With PBE+D3, we obtain for Bi2SbAsSe3Te3 (Pm) (remark: doubtful: it includes the strain energy of another functional's geometry) an enthalpy of mixing ΔH_mix from the Cm end members Bi2Sb2Se3Te3 and Bi2As2Se3Te3 of 2.744 meV atom⁻¹.

Calculations on Bi4SbAs3Se6Te6 (Pm) with HSE06+D3(BJ) (remark: doubtful: it includes the strain energy of another functional's geometry) yield an enthalpy of mixing ΔH_mix from the Cm end members Bi2Sb2Se3Te3 and Bi2As2Se3Te3 of 2.104 meV atom⁻¹.